Calculated properties

r²SCAN run on W [#229], pulled along [100] under a steady isostatic pressure of 8 GPa, otherwise free to deform, stress and strain zeroed after pressurization finished: d(W–W) (most elongated W–W bond, tensile strain ε = 12.5%) = 3.535 Å, d(W–W) (most elongated W–W bond, tensile strain ε = 15%) = 3.614 Å, d(W–W) (most elongated W–W bond, tensile strain ε = 17.5%) = 3.692 Å